First-principles data

With r2SCAN+rVV10, we obtain for P63mc CdSe(11-20)/P42/nmc ZrO2(001) a separation work of 0.48 J/m2, a shortest film–substrate distance of 2.31 Å and an interfacial dipole shift of -0.39 eV.